{"formula": "Zn2BeO3", "sg": "Imm2, No. 44", "xc": "r2SCAN+rVV10", "lattice contribution to the thermal conductivity along a at 300 K (Boltzmann transport, r2SCAN functional) [W/(m K)]": 26.91, "κph(300 K) parallel to b from the Peierls–Boltzmann equation at the r²SCAN level [W/(m K)]": 23.18, "lattice thermal conductivity along [001] at 300 K obtained by solving the BTE with r2SCAN force constants [W/(m K)]": 22.34, "phonon MFP at 50% of cumulative κL at 300 K from the Boltzmann transport equation with r2SCAN [nm]": 77.6, "isotope-pure κph at T = 300 K, averaged over directions (BTE, r2SCAN) [W/(m K)]": 26.54, "4ph scattering rate Γ_4ph normalised by the total rate for heat-carrying modes at 300 K (BTE with r2SCAN force constants) [%]": 5.9}
{"formula": "Al2BiSb", "sg": "P-4m2, No. 115", "xc": "r2SCAN+rVV10", "lattice contribution to the thermal conductivity along a at 300 K (Boltzmann transport, r2SCAN functional) [W/(m K)]": 26.32, "κph(300 K) parallel to b from the Peierls–Boltzmann equation at the r²SCAN level [W/(m K)]": 26.32, "lattice thermal conductivity along [001] at 300 K obtained by solving the BTE with r2SCAN force constants [W/(m K)]": 20.34, "phonon MFP at 50% of cumulative κL at 300 K from the Boltzmann transport equation with r2SCAN [nm]": 223.4, "isotope-pure κph at T = 300 K, averaged over directions (BTE, r2SCAN) [W/(m K)]": 24.49, "4ph scattering rate Γ_4ph normalised by the total rate for heat-carrying modes at 300 K (BTE with r2SCAN force constants) [%]": 17.0}
{"formula": "CdSbP", "sg": "C2", "xc": "r2SCAN+rVV10", "lattice contribution to the thermal conductivity along a at 300 K (Boltzmann transport, r2SCAN functional) [W/(m K)]": 3.29, "κph(300 K) parallel to b from the Peierls–Boltzmann equation at the r²SCAN level [W/(m K)]": 2.18, "lattice thermal conductivity along [001] at 300 K obtained by solving the BTE with r2SCAN force constants [W/(m K)]": 2.46, "phonon MFP at 50% of cumulative κL at 300 K from the Boltzmann transport equation with r2SCAN [nm]": 56.3, "isotope-pure κph at T = 300 K, averaged over directions (BTE, r2SCAN) [W/(m K)]": 2.59, "4ph scattering rate Γ_4ph normalised by the total rate for heat-carrying modes at 300 K (BTE with r2SCAN force constants) [%]": 10.0}
{"formula": "Ba3SbBO3", "sg": "P63/mmc, No. 194", "xc": "r2SCAN+rVV10", "lattice contribution to the thermal conductivity along a at 300 K (Boltzmann transport, r2SCAN functional) [W/(m K)]": 2.17, "κph(300 K) parallel to b from the Peierls–Boltzmann equation at the r²SCAN level [W/(m K)]": 2.17, "lattice thermal conductivity along [001] at 300 K obtained by solving the BTE with r2SCAN force constants [W/(m K)]": 1.89, "phonon MFP at 50% of cumulative κL at 300 K from the Boltzmann transport equation with r2SCAN [nm]": 25.4, "isotope-pure κph at T = 300 K, averaged over directions (BTE, r2SCAN) [W/(m K)]": 2.13, "4ph scattering rate Γ_4ph normalised by the total rate for heat-carrying modes at 300 K (BTE with r2SCAN force constants) [%]": 9.4}
{"formula": "CuHgSI", "sg": "Pna21, No. 33", "xc": "DFT (r2SCAN)", "lattice contribution to the thermal conductivity along a at 300 K (Boltzmann transport, r2SCAN functional) [W/(m K)]": 0.41, "κph(300 K) parallel to b from the Peierls–Boltzmann equation at the r²SCAN level [W/(m K)]": 0.30, "lattice thermal conductivity along [001] at 300 K obtained by solving the BTE with r2SCAN force constants [W/(m K)]": 0.43, "phonon MFP at 50% of cumulative κL at 300 K from the Boltzmann transport equation with r2SCAN [nm]": 10.1, "isotope-pure κph at T = 300 K, averaged over directions (BTE, r2SCAN) [W/(m K)]": 0.38, "4ph scattering rate Γ_4ph normalised by the total rate for heat-carrying modes at 300 K (BTE with r2SCAN force constants) [%]": 32.0}
{"formula": "La4O4SeS2", "sg": "Amm2, No. 38", "xc": "DFT (r2SCAN)", "lattice contribution to the thermal conductivity along a at 300 K (Boltzmann transport, r2SCAN functional) [W/(m K)]": 6.92, "κph(300 K) parallel to b from the Peierls–Boltzmann equation at the r²SCAN level [W/(m K)]": 8.04, "lattice thermal conductivity along [001] at 300 K obtained by solving the BTE with r2SCAN force constants [W/(m K)]": 3.87, "phonon MFP at 50% of cumulative κL at 300 K from the Boltzmann transport equation with r2SCAN [nm]": 35.4, "isotope-pure κph at T = 300 K, averaged over directions (BTE, r2SCAN) [W/(m K)]": 6.33, "4ph scattering rate Γ_4ph normalised by the total rate for heat-carrying modes at 300 K (BTE with r2SCAN force constants) [%]": 5.0}
{"formula": "PrSeBr", "sg": "P21/c, No. 14", "xc": "r2SCAN+rVV10", "lattice contribution to the thermal conductivity along a at 300 K (Boltzmann transport, r2SCAN functional) [W/(m K)]": 0.97, "κph(300 K) parallel to b from the Peierls–Boltzmann equation at the r²SCAN level [W/(m K)]": 1.60, "lattice thermal conductivity along [001] at 300 K obtained by solving the BTE with r2SCAN force constants [W/(m K)]": 1.27, "phonon MFP at 50% of cumulative κL at 300 K from the Boltzmann transport equation with r2SCAN [nm]": 6.7, "isotope-pure κph at T = 300 K, averaged over directions (BTE, r2SCAN) [W/(m K)]": 1.31, "4ph scattering rate Γ_4ph normalised by the total rate for heat-carrying modes at 300 K (BTE with r2SCAN force constants) [%]": 14.0}
{"formula": "Cd3Zr2O7", "sg": "Cmc21", "xc": "DFT (r2SCAN)", "lattice contribution to the thermal conductivity along a at 300 K (Boltzmann transport, r2SCAN functional) [W/(m K)]": 1.85, "κph(300 K) parallel to b from the Peierls–Boltzmann equation at the r²SCAN level [W/(m K)]": 2.23, "lattice thermal conductivity along [001] at 300 K obtained by solving the BTE with r2SCAN force constants [W/(m K)]": 2.28, "phonon MFP at 50% of cumulative κL at 300 K from the Boltzmann transport equation with r2SCAN [nm]": 10.1, "isotope-pure κph at T = 300 K, averaged over directions (BTE, r2SCAN) [W/(m K)]": 2.13, "4ph scattering rate Γ_4ph normalised by the total rate for heat-carrying modes at 300 K (BTE with r2SCAN force constants) [%]": 26.0}
{"formula": "SrAgO2", "sg": "C2/m, No. 12", "xc": "DFT (r2SCAN)", "lattice contribution to the thermal conductivity along a at 300 K (Boltzmann transport, r2SCAN functional) [W/(m K)]": 6.53, "κph(300 K) parallel to b from the Peierls–Boltzmann equation at the r²SCAN level [W/(m K)]": 5.06, "lattice thermal conductivity along [001] at 300 K obtained by solving the BTE with r2SCAN force constants [W/(m K)]": 5.03, "phonon MFP at 50% of cumulative κL at 300 K from the Boltzmann transport equation with r2SCAN [nm]": 17.8, "isotope-pure κph at T = 300 K, averaged over directions (BTE, r2SCAN) [W/(m K)]": 5.58, "4ph scattering rate Γ_4ph normalised by the total rate for heat-carrying modes at 300 K (BTE with r2SCAN force constants) [%]": 7.8}
{"formula": "Ag3TaS4", "sg": "P-43m, No. 215", "xc": "DFT (r2SCAN)", "lattice contribution to the thermal conductivity along a at 300 K (Boltzmann transport, r2SCAN functional) [W/(m K)]": 2.18, "κph(300 K) parallel to b from the Peierls–Boltzmann equation at the r²SCAN level [W/(m K)]": 2.18, "lattice thermal conductivity along [001] at 300 K obtained by solving the BTE with r2SCAN force constants [W/(m K)]": 2.18, "phonon MFP at 50% of cumulative κL at 300 K from the Boltzmann transport equation with r2SCAN [nm]": 85.3, "isotope-pure κph at T = 300 K, averaged over directions (BTE, r2SCAN) [W/(m K)]": 2.18, "4ph scattering rate Γ_4ph normalised by the total rate for heat-carrying modes at 300 K (BTE with r2SCAN force constants) [%]": 35.0}
{"formula": "LaPdSbO6", "sg": "P312", "xc": "DFT (r2SCAN)", "lattice contribution to the thermal conductivity along a at 300 K (Boltzmann transport, r2SCAN functional) [W/(m K)]": 10.18, "κph(300 K) parallel to b from the Peierls–Boltzmann equation at the r²SCAN level [W/(m K)]": 10.18, "lattice thermal conductivity along [001] at 300 K obtained by solving the BTE with r2SCAN force constants [W/(m K)]": 7.03, "phonon MFP at 50% of cumulative κL at 300 K from the Boltzmann transport equation with r2SCAN [nm]": 34.4, "isotope-pure κph at T = 300 K, averaged over directions (BTE, r2SCAN) [W/(m K)]": 9.18, "4ph scattering rate Γ_4ph normalised by the total rate for heat-carrying modes at 300 K (BTE with r2SCAN force constants) [%]": 4.4}
{"formula": "Ga4SiSb2Se", "sg": "I-42m", "xc": "r2SCAN+rVV10", "lattice contribution to the thermal conductivity along a at 300 K (Boltzmann transport, r2SCAN functional) [W/(m K)]": 10.37, "κph(300 K) parallel to b from the Peierls–Boltzmann equation at the r²SCAN level [W/(m K)]": 10.37, "lattice thermal conductivity along [001] at 300 K obtained by solving the BTE with r2SCAN force constants [W/(m K)]": 8.88, "phonon MFP at 50% of cumulative κL at 300 K from the Boltzmann transport equation with r2SCAN [nm]": 98.2, "isotope-pure κph at T = 300 K, averaged over directions (BTE, r2SCAN) [W/(m K)]": 10.04, "4ph scattering rate Γ_4ph normalised by the total rate for heat-carrying modes at 300 K (BTE with r2SCAN force constants) [%]": 11.9}
{"formula": "Mg2CdZnO4", "sg": "I-42m", "xc": "DFT (r2SCAN)", "lattice contribution to the thermal conductivity along a at 300 K (Boltzmann transport, r2SCAN functional) [W/(m K)]": 25.48, "κph(300 K) parallel to b from the Peierls–Boltzmann equation at the r²SCAN level [W/(m K)]": 25.48, "lattice thermal conductivity along [001] at 300 K obtained by solving the BTE with r2SCAN force constants [W/(m K)]": 14.43, "phonon MFP at 50% of cumulative κL at 300 K from the Boltzmann transport equation with r2SCAN [nm]": 71.3, "isotope-pure κph at T = 300 K, averaged over directions (BTE, r2SCAN) [W/(m K)]": 23.01, "4ph scattering rate Γ_4ph normalised by the total rate for heat-carrying modes at 300 K (BTE with r2SCAN force constants) [%]": 6.6}
{"formula": "GeS2", "sg": "Fd-3m, No. 227", "xc": "DFT (r2SCAN)", "lattice contribution to the thermal conductivity along a at 300 K (Boltzmann transport, r2SCAN functional) [W/(m K)]": 5.08, "κph(300 K) parallel to b from the Peierls–Boltzmann equation at the r²SCAN level [W/(m K)]": 5.08, "lattice thermal conductivity along [001] at 300 K obtained by solving the BTE with r2SCAN force constants [W/(m K)]": 5.08, "phonon MFP at 50% of cumulative κL at 300 K from the Boltzmann transport equation with r2SCAN [nm]": 59.0, "isotope-pure κph at T = 300 K, averaged over directions (BTE, r2SCAN) [W/(m K)]": 5.14, "4ph scattering rate Γ_4ph normalised by the total rate for heat-carrying modes at 300 K (BTE with r2SCAN force constants) [%]": 3.2}
{"formula": "KTa3O8", "sg": "P21/c", "xc": "DFT (r2SCAN)", "lattice contribution to the thermal conductivity along a at 300 K (Boltzmann transport, r2SCAN functional) [W/(m K)]": 1.65, "κph(300 K) parallel to b from the Peierls–Boltzmann equation at the r²SCAN level [W/(m K)]": 3.16, "lattice thermal conductivity along [001] at 300 K obtained by solving the BTE with r2SCAN force constants [W/(m K)]": 1.63, "phonon MFP at 50% of cumulative κL at 300 K from the Boltzmann transport equation with r2SCAN [nm]": 15.7, "isotope-pure κph at T = 300 K, averaged over directions (BTE, r2SCAN) [W/(m K)]": 2.12, "4ph scattering rate Γ_4ph normalised by the total rate for heat-carrying modes at 300 K (BTE with r2SCAN force constants) [%]": 8.2}
{"formula": "La3YS6", "sg": "R-3, No. 148", "xc": "r2SCAN+rVV10", "lattice contribution to the thermal conductivity along a at 300 K (Boltzmann transport, r2SCAN functional) [W/(m K)]": 3.94, "κph(300 K) parallel to b from the Peierls–Boltzmann equation at the r²SCAN level [W/(m K)]": 3.94, "lattice thermal conductivity along [001] at 300 K obtained by solving the BTE with r2SCAN force constants [W/(m K)]": 3.11, "phonon MFP at 50% of cumulative κL at 300 K from the Boltzmann transport equation with r2SCAN [nm]": 75.1, "isotope-pure κph at T = 300 K, averaged over directions (BTE, r2SCAN) [W/(m K)]": 3.67, "4ph scattering rate Γ_4ph normalised by the total rate for heat-carrying modes at 300 K (BTE with r2SCAN force constants) [%]": 5.4}